Computed values

Q: What does TASK give for a V_O–S complex near the o-Hf0.5Zr0.5O2(100)/a-SiO2 interface (orthorhombic Hf0.5Zr0.5O2 side, distance to interface 1 = 0.3 Å) (remark: one site in one model; the defect moves or rebonds away from this site; includes a wider rearrangement of the stack; its depth differs with its charge; the same calculation in HSE06 missed its lab check)?
A: The Et − EV (+4/+2, o-Hf0.5Zr0.5O2) is 1.78 eV.